{"compound": "HgEuNaSb", "space_group": "F-43m", "method": "r2SCAN+rVV10", "Eu 5d orbital occupancy per atom": 1.8, "Eu 4f orbital occupancy per atom": 6.9, "europium 4f band centre (filled states only, valence band top at zero) [eV]": -0.41, "Hg 5d orbital occupancy per atom": 9.9, "mercury 5d band centre (filled states only, valence band top at zero) [eV]": -7.80, "Sb 5s orbital occupancy per atom": 1.6}
{"compound": "BiN2F3", "space_group": "P2_1/m", "method": "r2SCAN+rVV10", "F 2p orbital occupancy per atom": 5.6, "fluorine 2p band centre (filled states only, valence band top at zero) [eV]": -2.21}
{"compound": "Ir2Mg3Sr2", "space_group": "C2/m", "method": "r²SCAN", "Ir 5d orbital occupancy per atom": 8.8, "barycentre of the filled part of the Ir 5d band referenced to the Fermi energy [eV]": -1.88}
{"compound": "Ti4C2BiS", "space_group": "P-6m2", "method": "r²SCAN", "Ti 3d orbital occupancy per atom": 2.8, "barycentre of the filled part of the Ti 3d band referenced to the Fermi energy [eV]": -2.85, "C 2p orbital occupancy per atom": 3.4, "barycentre of the filled part of the C 2p band referenced to the Fermi energy [eV]": -3.68, "Bi 6s orbital occupancy per atom": 1.8, "barycentre of the filled part of the Bi 6s band referenced to the Fermi energy [eV]": -11.96}
{"compound": "Pd5ScCa4", "space_group": "P4/mmm", "method": "r²SCAN", "Sc 3d orbital occupancy per atom": 1.8, "barycentre of the filled part of the Sc 3d band referenced to the Fermi energy [eV]": -2.43, "Pd 4d orbital occupancy per atom": 9.6, "barycentre of the filled part of the Pd 4d band referenced to the Fermi energy [eV]": -2.91}
{"compound": "Ti2Nb3Mo2", "space_group": "C2/m", "method": "r²SCAN", "Ti 3d orbital occupancy per atom": 2.8, "barycentre of the filled part of the Ti 3d band referenced to the Fermi energy [eV]": -1.38, "Nb 4d orbital occupancy per atom": 4.3, "barycentre of the filled part of the Nb 4d band referenced to the Fermi energy [eV]": -1.82, "Mo 4d orbital occupancy per atom": 5.3, "barycentre of the filled part of the Mo 4d band referenced to the Fermi energy [eV]": -2.05}
{"compound": "Ga2PdRhLa", "space_group": "P4/nmm", "method": "r²SCAN", "La 5d orbital occupancy per atom": 2.0, "barycentre of the filled part of the La 5d band referenced to the Fermi energy [eV]": -2.66, "La 4f orbital occupancy per atom": 0.2, "barycentre of the filled part of the La 4f band referenced to the Fermi energy [eV]": -1.88, "Rh 4d orbital occupancy per atom": 8.4, "barycentre of the filled part of the Rh 4d band referenced to the Fermi energy [eV]": -2.61}
{"compound": "Ce(HCO2)3", "space_group": "R3m", "method": "r2SCAN+U", "C 2p orbital occupancy per atom": 1.9, "carbon 2p band centre (filled states only, valence band top at zero) [eV]": -7.81, "O 2p orbital occupancy per atom": 4.6, "oxygen 2p band centre (filled states only, valence band top at zero) [eV]": -5.05}